DFT results

Within HSE06@PBE, zinc-blende AlSb (110) (t_film = 13.1 Å) is found to have an electron affinity χ of 3.97 eV. When the (110) surface of AlSb (F-43m) is measured, the electron affinity is 3.65 eV (single crystal, (110) face, photoelectric threshold minus gap).

A sheet of 2H-WTe₂ in P6₃/mmc (4 layers thick) was studied in optB88-vdW, where its electron affinity χ equals 3.96 eV.

Within optB88-vdW, hexagonal GaP (112̄0) (t_film = 11.5 Å) is found to have an electron affinity χ of 3.97 eV. In experiments on GaP (F-43m), the electron affinity is 4 eV (300 K).

The (010) surface of GeSiAs2O in Cc (6.3 Å film) was studied in AM05, where its electron affinity χ equals 4.05 eV.

Within PBEsol, BaCa₂S₃ (112̄0) in P3̄m1 (t_film = 4.1 Å) is found to have an electron affinity χ of 1.81 eV.

InGaNSb (112̄0) in P3m1 (t_film = 7.7 Å) was studied in PBE, where its electron affinity χ equals 4.19 eV.

A sheet of β-GaS in P63/mmc (4 layers) was studied in PBE+D3(BJ), where its electron affinity χ equals 4.00 eV.

Within HSE06@PBE, the (001) surface of rock-salt BaSe in Fm-3m (6.6 Å film) is found to have an electron affinity χ of 1.81 eV. In experiments on BaSe (cubic, Fm-3m), the electron affinity is 0.95 eV (298 K).

polar orthorhombic HfO₂ (100) in Pca2₁ (t_film = 5.2 Å) was studied in PBEsol, where its electron affinity χ equals 3.37 eV. As measured, HfO2 (phase not stated) has an electron affinity of 2.5 eV.

Within PBEsol+D3(BJ), Sr₂F₃Cl (112̄0) in R3m (t_film = 8.3 Å) is found to have an electron affinity χ of 0.58 eV.

AlBAs₂ (112̄0) in R3m (t_film = 9.3 Å) was studied in PBE, where its electron affinity χ equals 4.49 eV.

Within HSE06@PBE, a sheet of AuAlSe₂ in Pmn2₁ (2 layers thick) is found to have an electron affinity χ of 4.01 eV.

Within HSEsol, a sheet of CdCl₂ (+0.8% in-plane biaxial strain) is found to have an electron affinity χ of 3.58 eV.

MgO (110) in Fm3̄m (t_film = 10.5 Å) was studied in PBE, where its electron affinity χ equals 2.62 eV. Experimentally, MgO (Fm-3m) has an electron affinity of 0.85 eV.

Within rSCAN, GaAlNAs (112̄0) in P3m1 (t_film = 7.2 Å) is found to have an electron affinity χ of 4.57 eV.

Within PBE, Zn₂SeTe (112̄0) in R3m (t_film = 4.2 Å) is found to have an electron affinity χ of 3.27 eV.